DFT results

Crystal; Symmetry; Case; Theory; Remark; ETS(N2 dissociation, r²SCAN) [eV]
Sc6In2O; P-3m1; (20-21) face; r²SCAN; on (20−21), next to Sc, at a higher saddle than the lowest, with the bond at 1.35 Å; -1.359